First-principles data

Compound, Case, Theory, Remark, Result
gaseous NiO, name: nickel monoxide, r²SCAN-D4//ωB97X-D3(BJ), the double hybrid and the other functionals disagree, first adiabatic ionization energy 9.28 eV
gaseous Pt(CO)2, name: dicarbonylplatinum, CCSD(T)//ωB97X-D3(BJ), -, first adiabatic ionization energy 9.09 eV
gaseous SF2Br, name: bromodifluorosulfur, B2GP-PLYP-D3(BJ)//ωB97X-D3(BJ), -, first adiabatic ionization energy 8.06 eV
gaseous GaBr2(thf), name: dibromo(tetrahydrofuran)gallium, ωB97M-V//ωB97X-D3(BJ), not checked against measurements, first adiabatic ionization energy 6.21 eV
gaseous CF3OCHF2, name: difluoromethyl trifluoromethyl ether, ωB97M-V//ωB97X-D3(BJ), the ion is at best metastable, first adiabatic ionization energy 12.57 eV
gaseous SiH(SiH3)2, name: hydridobis(silyl)silicon, PBE0-D3(BJ)//ωB97X-D3(BJ), -, first adiabatic ionization energy 7.46 eV
gaseous Mo(CO)5(CNMe), name: pentacarbonyl(methyl isocyanide)molybdenum, PBE0-D3(BJ)//ωB97X-D3(BJ), not checked against measurements, first adiabatic ionization energy 7.60 eV
gaseous MnOBr2, name: dibromooxomanganese, ωB97M-V//ωB97X-D3(BJ), not checked against measurements, adiabatic ionization energy (rearranged cation) 9.69 eV; EA (vertical) 3.17 eV
gaseous HfCl3(PH3), name: trichloro(phosphine)hafnium, ωB97M-V//ωB97X-D3(BJ), not checked against measurements, first adiabatic ionization energy 6.14 eV
gaseous Nb(O)H2, name: dihydridooxoniobium, PBE0-D3(BJ)//ωB97X-D3(BJ), not checked against measurements; a ground state's spin is unsure, adiabatic ionization energy (rearranged cation) 7.86 eV
gaseous [CuI]2, name: copper monoiodide dimer, B2GP-PLYP-D3(BJ)//ωB97X-D3(BJ), not checked against measurements, first adiabatic ionization energy 8.52 eV; adiabatic electron affinity EA_ad (anion undergoes rearrangement) 1.33 eV
gaseous SnCl3(NC4H8), name: trichloro(pyrrolidino)tin, B2GP-PLYP-D3(BJ)//ωB97X-D3(BJ), not checked against measurements; the ion is at best metastable, first adiabatic ionization energy 8.02 eV
gaseous SbMe(iPr), name: isopropyl(methyl)antimony, ωB97M-V//ωB97X-D3(BJ), not checked against measurements, first adiabatic ionization energy 7.21 eV
gaseous AsCl(NEtMe), name: chloro(ethylmethylamido)arsenic, ωB97M-V//ωB97X-D3(BJ), not checked against measurements, first adiabatic ionization energy 6.72 eV
gaseous As(tBu)Cl2, name: (tert-butyl)dichloroarsine, B2GP-PLYP-D3(BJ)//ωB97X-D3(BJ), not checked against measurements, first adiabatic ionization energy 8.77 eV; AEA 1.24 eV; negative-ion vertical detachment energy 2.94 eV
gaseous ReS2, name: rhenium disulfide, PBE0-D3(BJ)//ωB97X-D3(BJ), not checked against measurements; a ground state's spin is unsure, first adiabatic ionization energy 8.45 eV